DFT results

- perovskite CaTiO3 with 2 Al for Ti and 1 O vacancy in 8 formula units, lowest arrangement found, stress-free, space group P1, pseudocubic axes a ≤ b ≤ c: PBEsol on r²SCAN+rVV10 geometries (remark: not checked against measurements) mean Born dynamical charge of calcium in the a direction 2.39 e, bb component of the Born effective charge tensor averaged over Ca sites 2.42 e, ⟨Z*cc⟩ of Ca 2.53 e, mean Born dynamical charge of titanium in the a direction 6.37 e, bb component of the Born effective charge tensor averaged over Ti sites 6.37 e, ⟨Z*cc⟩ of Ti 6.92 e